[rev-vdW-DF2] elementary step *Al(acac) → *Al + *acac over Ru(10-11), acac: acetylacetonate (remark: this method missed its lab check; the barrier may be too low, as DFT didn't follow the whole path): barrier height from the adsorbed reactant to the transition state = 1.35 eV